formula	system	method	remark	result
Ga/F co-doped SrHfO3 perovskite (1 Ga replacing Hf and 1 F replacing O per 8 f.u.)	most favorable arrangement found, cell and ions relaxed, space group P1, referred to pseudo-cubic axes a ≤ b ≤ c	LDA	the same calculation in r2SCAN+rVV10 missed its lab check	soft-mode share of the ionic permittivity along b 0.13
perovskite-phase BaTiO3 with Sn occupying 4 of the Ti sites in 8 formula units	stress-free SQS, single configuration, sp. gr. Cc, pseudocubic c ≥ b ≥ a	r2SCAN+rVV10	this method missed its lab check	soft-mode share of the ionic permittivity along b 0.15; soft-mode share of the ionic permittivity along c 0.15